FeAu<sub>2</sub>Sb [I4/mmm, tetragonal]
functional: HSE06
remark: not the ground state
average DOS within approximately ±0.2 eV of the Fermi level: 0.358 states/eV per atom
degree of spin polarisation around E<sub>F</sub>: -29.50 %
maximum local spin moment: 3.518 μ_B

NiAgIn [F-43m, cubic]
functional: GGA-PBEsol
average DOS within approximately ±0.2 eV of the Fermi level: 0.528 states/eV per atom
mean Fermi speed: 7.373 10⁵ m/s
Drude plasma energy ħω_p averaged over directions: 6.893 eV
orientation-averaged ρλ product: 8.368 10⁻¹⁶ Ω m²